First-principles data

compound & symmetry & case & theory & remark & result \\
\hline
SiO$_{2}$(101) (α-cristobalite, 4.9 single silanols/nm²) & - & band of the Si-O stretch of O bonded to Si and Zn (one mode per cell) at the reacting site after the step O-SiMe3* + ZnEt2 → O-ZnEt* + SiMe3Et (earlier: SiMe3(NMe2) binds at O-H and loses NMe2 as HNMe2), lateral cell size 1.6 nm² & PBEsol & not checked against measurements; the product may have lower forms & infrared intensity per cell for polarization perpendicular to the surface 170 km/mol \\
GaAs & F-43m & Fe on Ga's site at the As core of the perfect 60° dislocation, Burgers vector 1/2⟨110⟩, line along ⟨110⟩, glide plane (111), core structure: glide set, with a 5/7 ring and a single period, one defect per 16.0 Å of line & r2SCAN & this method missed its lab check in Si; includes the potential of a charged line, which depends on the cell & defect–dislocation binding energy at E$_{F}$ = E$_{V}$ + 0.16 eV, positive for attraction 0.60 eV; defect–dislocation binding energy at E$_{F}$ = E$_{V}$ + 0.72 eV, positive for attraction 0.33 eV \\
bare Ti(0001) & - & ordered monolayer of the phosphonic acid C8H19O3P (R-PO(OH)2 → RPO3H* + ½ H2, R = octyl), 3.85 molecules per nm², 2 per cell & optB88-vdW on rev-vdW-DF2 geometries & not checked against measurements; r2SCAN+rVV10's magnetism here may be an artefact; noisy by about 0.05 eV & bare-surface work function Φ$_{0}$ 4.58 eV \\
reaction IrCp(CO)2* → IrCp(CO)* + CO* on Ir(211) precovered with 7.7 O per nm² & - & simulation cell of 1.82 nm² in the surface plane & harmonic transition-state theory on RPBE//rev-vdW-DF2 & may be too fast, as any rise to the separated fragments isn't counted & common logarithm of the reaction probability per surface collision from the gas phase at 300 °C, layer blocking not included -15.4 \\
amorphous InGaZnO4 (cooled at 3 K/ps) & - & O vacancy with one H 2.8 Å away (charge 0; as H on metal; the missing O was bonded to 1 Ga and 3 Zn; the metals nearest to the vacant site are Zn at 1.9 Å, In at 2.2 Å, Zn at 2.6 Å, Zn at 2.7 Å and Zn at 3.1 Å) & HSE06 on r²SCAN geometries & not checked against measurements; a learned potential made the glass; it may ionize in a larger cell; this form is never the stable one in HSE06 & overall ESR hyperfine broadening from In, Ga and H nuclei (standard deviation σ) 184.5 mT; residual In, Ga and H hyperfine-induced ESR width without the dominant nucleus (SD of the full spectrum about its centre) 17.2 mT; spin participation number divided by the number of atoms in the cell (N ≈ 170) 0.059 \\
divanadium nitride (V$_{2}$N) & P$\bar{3}$1m & Re interstitial (Re$_{i}$) & PBEsol on r²SCAN geometries & not checked against measurements & dissolution energy of Re, referenced to bulk Re 6.19 eV \\
pristine ($\bar{1}$11) facet of m-ZrO$_{2}$ & - & surface Zr atom (bonded to 6 O, and to F of the adsorbate; 0.8 Å below the adsorbate-free surface's top heavy atom; one of 2 alike) beside intact adsorbed ClF3, surface coverage 0.75 nm⁻² & r²SCAN+rVV10 & at best metastable, as a reacted form is lower & length of the shortest zirconium–oxygen bond 1.99 angstrom; longest Zr–O bond length 2.42 angstrom; interatomic distance of the Zr-F bond (substrate to adsorbate) 2.30 angstrom \\
HfSiO4 & I41/amd & Y on Hf's site next to interstitial H, charge +1, spin 1/2, about C1 symmetry, nucleus: Si with 4 O at 1.60 to 1.68 Å, 1.68 Å from the atom with the most spin & PBEsol on HSE06 geometries & - & atomic spin population (Voronoi partitioning) -0.005 electrons \\
(100) facet of δ-ZnCl$_{2}$ & - & reaction Zn(Me2amd)* + Cl* + H(Me2amd)(g) → Zn(Me2amd)2* + HCl(g) (Me2amd = N,N'-dimethylacetamidinate) at a top Zn atom (originally bonded to 4 Cl), lateral cell area of 1.82 nm² & rev-vdW-DF2//r²SCAN+rVV10 & not checked against measurements; a state may be metastable & reaction energy of ligand uptake 0.80 eV \\
wurtzite GaN & P63mc & Mg on Ga's site next to a vacancy of N, net spin 1 μB at charge +1 and 0 μB at charge 0 & r2SCAN & one charge is never the lowest (negative U); from an extrapolated curve; such values missed their lab check & reorganisation energy λ for q = +1, starting at the q = 0 equilibrium geometry 0.71 eV; Huang–Rhys factor S for relaxation in charge state +1 from the geometry of charge state 0 29 \\
beta-carborundum & - & N-H pair (N$_{C}$–H$_{i}$), 3C polytype, charge 0, C2v symmetry, atom: the defect's H, with 4 Si as neighbours & r2SCAN & - & Einstein wavenumber ν̃_E in the stiffest direction with the remaining atoms held fixed 1623 1/cm; Einstein wavenumber along the intermediate principal axis (all other atoms fixed) 1420 1/cm; lowest principal Einstein frequency of the atom with the rest of the lattice held fixed 1332 1/cm \\
indium zinc oxide (amorphous, 5 In per 1 Zn) & - & O atom (of a hydroxyl; neighbours Zn at 1.97 Å (which has 5 O), In at 2.18 Å (5 O); H at 0.974 Å; 0.97 Å from the defect) at interstitial H (charge -1; as a hydroxyl; nearest metals Zn at 2.5 Å, In at 2.6 Å, In at 2.6 Å, In at 2.7 Å and In at 3.1 Å) & LAK on r²SCAN geometries & such values missed their lab check; a learned potential made the glass; it may ionize in a larger cell; metals trap two of the electrons, and in HSE06 such forms are almost never as stable as charge +1; includes a lasting rearrangement of the glass; the sign means little, as η is near 1 & C_Q (e²qQ/h) of ¹⁷O 5.81 MHz; asymmetry parameter of the nuclear quadrupole interaction 0.98 \\
columbium carbide (NbC) & Fm$\bar{3}$m & vacancy-mediated Li diffusion, replacing niobium, with a niobium-site vacancy as its partner & optB86b-vdW on r²SCAN geometries & not checked against measurements; may not be converged with the cell's size & impurity–vacancy binding energy (positive if attractive) -0.26 eV \\
bare W(110) & - & C atom (bonded to 3 H and C; one of 2 alike) of intact adsorbed SiMe3(NEt2), coverage 0.88 per nm² & r²SCAN on r²SCAN+rVV10 geometries & - & ground-state QTAIM charge of C 0.00 e \\
isolated O adatom on the bare TaC(100) surface & - & - & RPBE & the same calculation in r2SCAN+rVV10 missed its lab check on barriers & surface migration energy by the hopping mechanism, easiest direction 1.402 eV \\
sinoite (disilicon dinitride oxide) & - & C-P pair (CN–PSi), charge +1, spin 1/2, about C1 symmetry, nucleus: Si with 1 O at 1.62 Å, 2 N at 1.71 to 1.72 Å and 1 C at 1.83 Å, 1.83 Å from the atom with the most spin, mean of 2 alike & HSE06 & - & atomic spin population (Voronoi partitioning) 0.008 electrons; net s-electron spin within the atom's projector augmented-wave sphere -0.004 electrons; PAW-sphere p spin population of the atom -0.007 electrons; integrated d spin density inside the atomic PAW sphere 0.006 electrons \\
subsurface interstitial O under the Si/Ti-terminated Ti5Si3(0001) surface & - & the most weakly bound atom of an adsorbed layer of 10.4 O atoms/nm² (5 per cell), with the others left on the surface, most stable site 2.15 to 4.3 Å deep & BEEF-vdW on rescaled rev-vdW-DF2 geometries & the same calculation in rev-vdW-DF2 missed its lab check on pure metals; reference state: metastable, as a structure with one of the layer's atoms under the surface lies lower & relative energy vs. surface O -2.07 eV \\
Si$_{2}$H$_{6}$ adsorbed on the clean Cu(100) surface & - & 0.99 intact molecules per nm² & RPBE & the same calculation in r2SCAN+rVV10 missed its lab check; at best metastable, as a reacted form is lower in r2SCAN+rVV10 & E$_{ads}$ (negative for stable adsorption) 0.20 eV \\
gallium zinc oxide (amorphous, 2 Ga per 1 Zn) & - & O atom (bonded to 2 Ga and 2 Zn; 2.47 Å from the defect) (the lower in coupling of 2 such) at an O vacancy with one H 2.5 Å away (charge -1; as H on metal; the missing O was bonded to 2 Ga and 2 Zn; the metals nearest to the vacant site are Zn at 1.6 Å, Ga at 2.1 Å, Ga at 2.2 Å, Zn at 2.4 Å and Ga at 3.6 Å) & LAK on r²SCAN geometries & such values missed their lab check; a learned potential made the glass; metals trap two of the electrons & C_Q (e²qQ/h) of ¹⁷O -3.00 MHz \\
hafnium zirconate (HfZrO$_{4}$) & Pc & N-Sc pair (NO–ScHf), C1-symmetry defect of charge +1 at a 3-fold coordinated oxygen site, polar orthorhombic structure with alternating (001) layers of hafnium and zirconium & HSE06 at r²SCAN's lattice & - & N-O bond distance at the defect site 1.379 angstrom \\
amorphous In-Ga-Zn oxide (In:Ga:Zn = 2:1:1) & - & O atom (bonded to 2 In, 1 Ga and 1 Zn; 2.77 Å from the defect) at an O vacancy with one H 2.1 Å away (charge -1; as H on metal; the missing O was bonded to 2 Ga and 1 Zn; the metals nearest to the vacant site are Ga at 1.6 Å, Zn at 1.9 Å, Ga at 1.9 Å, Ga at 2.7 Å and Zn at 3.4 Å) & r2SCAN & such values missed their lab check; a learned potential made the glass; it may ionize in a larger cell; metals trap two of the electrons, and in HSE06 such forms are almost never as stable as charge +1 & C_Q (e²qQ/h) of ¹⁷O 3.32 MHz; asymmetry parameter of the nuclear quadrupole interaction 0.76 \\
Ga-doped m-Hf$_{0.5}$Zr$_{0.5}$O$_{2}$ (P21/c), 12.5 cat% Ga, with 3.12% compensating O vacancies & - & 0% biaxial strain relative to the polar phase's (001) plane, lowest-energy orientation for this phase, one Hf$_{14}$Zr$_{14}$Ga$_{4}$O$_{62}$ SQS cell & HSE06 on r²SCAN+rVV10 geometries & not checked against measurements & energy relative to the polar orthorhombic Pca2_1 film -44.3 meV per formula unit \\
a Ge dangling bond (backed by two Ge and one Si) near the interface of SiO2 on relaxed Si0.25Ge0.75(001) & - & 0.5 Å into the Si0.25Ge0.75 from interface 2, total charge 0, reaction: Ge• + NH3 → Ge-NH2 + H & HISS & one path at one site in one model; the bonds that change differ from those named; the released atom ends up bonded, not free; an end point may not be fully relaxed; the reactants have a lower arrangement; not checked against measurements & forward activation energy 1.15 eV; energy of reaction (final minus initial state) 0.51 eV \\
reaction cyclo[CCCHCHCH]* → CCHCHCHC* on Mo(110) precovered with 10.7 O per nm² & - & simulation cell of 1.12 nm² in the surface plane & rev-vdW-DF2 & this method missed its lab check on clean surfaces' barriers; the layer has a lower arrangement that the search missed & forward activation barrier from the adsorbed reactant 0.72 eV; TS energy shift, covered minus clean surface, gas-referenced 0.89 eV \\